Computed values

[RPBE] single Cu adatom on Cu(100) under 1.5% biaxial tensile strain (remark: not checked against measurements): lowest hopping diffusion barrier = 0.542 eV, adatom–substrate atom exchange barrier = 0.639 eV